- gaseous AsH2(SiMe3), name: (trimethylsilyl)arsine: binary-encounter-Bethe (BEB) theory on Hartree-Fock orbitals with an ωB97M-V threshold (remark: not checked against measurements) maximum total ionisation cross section by electron impact 16.8 Å², position of the maximum in the electron ionisation cross-section 66 eV
- β-Ga2O3 (C2/m) with Hf on 8.33% of the Ga sites (3.2×10²¹ cm⁻³), periodic array of neutral dopants, site beside 6 O, at the undoped r2SCAN lattice, no spin-orbit coupling: LAK on r2SCAN geometries (remark: not checked against measurements) n/N_D 1